Computed values

According to HSE06 on r²SCAN+rVV10 geometries, ZnO in the flat-layer P6_3/mmc-type hexagonal structure (planarity imposed), 25% of cation sites occupied by Be (lattice-matched in plane to wurtzite (0001), biaxially strained by 0%, one SQS supercell (Zn₃₆Be₁₂O₄₈)) (remark: not checked against measurements) has an energy relative to the wurtzite film of 231.9 meV per formula unit.
According to r²SCAN+rVV10, AlN with dual cation substitution by Zn (8.33%) and Zr (8.33%) in the layered-hexagonal (h-BN-type) phase, layers held planar (lattice-matched in plane to wurtzite (0001), biaxially strained by -2%, one SQS supercell (Al₄₀Zn₄Zr₄N₄₈)) (remark: not checked against measurements) has an energy relative to the wurtzite film of 504.0 meV per formula unit.